Simulation summary

crystal & space group & system & method & remark & low-T effective defect formation energy, E$_f$^eff, for the on-stoichiometry crystal [eV] \\
\hline
CoSi & P2$_1$3, #198 & one added atom of silicon, occupying a Co site after displacing its Co atom & r2SCAN + dilute-defect thermodynamics & not checked against measurements; may not be converged with the cell's size & 6.52 \\